Calculated properties

* a-InGaZnO4 (cooling rate 270 K/ps), O atom (bonded to 1 In, 1 Ga and 2 Zn at 1.93 to 2.19 Å), pristine, quenched model 6: r²SCAN with semicore states (remark: such values missed their lab check; a learned potential made the glass) quadrupole coupling C_Q of ¹⁷O -2.87 MHz